| formula | system | theory | remark | result |
|---|---|---|---|---|
| a-SiO₂ with a surface OH coverage of 4.1 per nm² | reaction [C2H3O2]* + Ru(acac)2(CO)2 → [C2H3O2]Ru(acac)2(CO)* + CO (Ru(acac)2(CO)2 = bis(acetylacetonato)dicarbonylruthenium) at a full inhibitor layer of acetic acid (bound by AcOH + OH* → C2H3O2* + H2O; 3.4 per nm²), less one molecule per cell,, 1.45 nm² supercell, gas pressure 10 Pa | transition-state theory on r2SCAN+rVV10 | not checked against measurements; an unconfirmed saddle; one patch of a glass that a learned potential made; the separated products may be too high; the slab has a lower form; with estimated vibrations | log10(r_net / s⁻¹) per site at 150 °C, competing reactions neglected -23.1; log10(r_net / s⁻¹) per site at 250 °C, competing reactions neglected -19.4; log10(r_net / s⁻¹) per site at 350 °C, competing reactions neglected -16.8 |
| a-HfO₂ with a surface OH coverage of 6.7 per nm² | reaction [C3H7O]* + HfCp(NMe2)3 → NMe2* + [C3H7O]Hf(C5H5)(NMe2)2 (HfCp(NMe2)3 = (cyclopentadienyl)tris(dimethylamido)hafnium) at a full inhibitor layer of isopropanol (bound by iPrOH + OH* → C3H7O* + H2O; 5.0 per nm²), less one molecule per cell,, 1.19 nm² supercell, gas pressure 10 Pa | transition-state theory on ωB97M-V//r2SCAN+rVV10 | not checked against measurements; from a constrained structure, not a true saddle; one patch of a glass that a learned potential made; the final products' energy is unknown; with estimated vibrations | log10(r_net / s⁻¹) per site at 150 °C, competing reactions neglected -44.0; log10(r_net / s⁻¹) per site at 250 °C, competing reactions neglected -37.0; log10(r_net / s⁻¹) per site at 350 °C, competing reactions neglected -32.2 |
| amorphous Si₃N₄ with surface densities of 4.3 NH₂ and 4.3 NH per nm² | reaction [C5H7O2]* + Hf(NMe2)4 → NMe2* + [C5H7O2]Hf(NMe2)3 (Hf(NMe2)4 = tetrakis(dimethylamido)hafnium) at a full inhibitor layer of acetylacetone (enol) (bound by Hacac + NH2* → C5H7O2* + NH3; 3.4 per nm²), 1.16 nm² supercell, gas pressure 10 Pa | transition-state theory on rev-vdW-DF2//r2SCAN+rVV10 | not checked against measurements; from a constrained structure, not a true saddle; its edge-sharing tetrahedra may be unusually reactive; one patch of a glass that a learned potential made; other bonds change too; the final products' energy is unknown; the slab has a lower form; with estimated vibrations | log10(r_net / s⁻¹) per site at 150 °C, competing reactions neglected -64.0; log10(r_net / s⁻¹) per site at 250 °C, competing reactions neglected -53.0; log10(r_net / s⁻¹) per site at 350 °C, competing reactions neglected -45.6 |
| Si(100)-p(2×2) (bare surface, buckled dimers) | reaction AsH3 → AsH2* + H*, 1.18 nm² supercell, gas pressure 10 Pa | transition-state theory on HSE06-D3(BJ)//r2SCAN+rVV10 | r2SCAN+rVV10 missed its lab check on sticking probabilities; a by-product's leaving isn't counted; a lower path may exist | log10(r_net / s⁻¹) per site at 150 °C, competing reactions neglected 4.5; log10(r_net / s⁻¹) per site at 250 °C, competing reactions neglected 4.4; log10(r_net / s⁻¹) per site at 350 °C, competing reactions neglected 4.4; log10(r_net / s⁻¹) per site at 450 °C, competing reactions neglected 4.2 |
| clean Ru(0001) surface | reaction [C5H14NSi]* + HfCp(OMe)3 → OMe* + [C5H14NSi]Hf(C5H5)(OMe)2* (HfCp(OMe)3 = (cyclopentadienyl)trimethoxohafnium) at a full inhibitor layer of (dimethylamino)trimethylsilane (bound by SiMe3(NMe2) → SiC5H14N* + ½ H2; 1.9 per nm²), 1.57 nm² supercell, gas pressure 10 Pa | transition-state theory on r2SCAN+rVV10 | not checked against measurements; an unconfirmed saddle; the product can fall back, so it assumes a further step that takes 1 s; with estimated vibrations | log10(r_net / s⁻¹) per site at 150 °C, competing reactions neglected -26.2; log10(r_net / s⁻¹) per site at 250 °C, competing reactions neglected -25.0; log10(r_net / s⁻¹) per site at 350 °C, competing reactions neglected -24.1 |
| clean W(110) surface | reaction Si2Cl6 → Si2Cl5* + Cl* at a full inhibitor layer of butanethiol (bound by BuSH → C4H9* + S* + ½ H2; 2.7 per nm²), 1.48 nm² supercell, gas pressure 10 Pa | transition-state theory on rev-vdW-DF2//r2SCAN+rVV10 | not checked against measurements; an unconfirmed saddle; the product can fall back, so it assumes a further step that takes 1 s; with estimated vibrations | log10(r_net / s⁻¹) per site at 250 °C, competing reactions neglected -12.0; log10(r_net / s⁻¹) per site at 400 °C, competing reactions neglected -12.4; log10(r_net / s⁻¹) per site at 550 °C, competing reactions neglected -12.6 |
| a-Al₂O₃ with a surface OH coverage of 7.2 per nm² | reaction O-H* + SiMe(NMe2)3 → O-SiMe(NMe2)2* + HNMe2 (SiMe(NMe2)3 = tris(dimethylamino)(methyl)silane), 1.11 nm² supercell, gas pressure 10 Pa | transition-state theory on rev-vdW-DF2//r2SCAN+rVV10 | this method missed its lab check on sticking probabilities; a higher saddle may lie on the way; one patch of a glass that a learned potential made; the slab has a lower form | log10(r_net / s⁻¹) per site at 150 °C, competing reactions neglected -4.6; log10(r_net / s⁻¹) per site at 250 °C, competing reactions neglected -4.9; log10(r_net / s⁻¹) per site at 350 °C, competing reactions neglected -5.0; log10(r_net / s⁻¹) per site at 450 °C, competing reactions neglected -5.0 |
| Cu2O(100) with 5.6 bridging OH per nm² (a model of copper's native oxide) | reaction O-H* + MoF6 → O-MoF5* + HF, 1.43 nm² cell, gas at 10 Pa | transition-state theory on r2SCAN+rVV10 | this method missed its lab check on sticking probabilities; a spin crossing wasn't calculated; a structure isn't fully relaxed; an electron probably moves on adsorption; the adsorbed molecule is an ion | log10(r_net / s⁻¹) per site at 150 °C, competing reactions neglected 3.0; log10(r_net / s⁻¹) per site at 250 °C, competing reactions neglected 4.1; log10(r_net / s⁻¹) per site at 350 °C, competing reactions neglected 4.2; log10(r_net / s⁻¹) per site at 450 °C, competing reactions neglected 4.1 |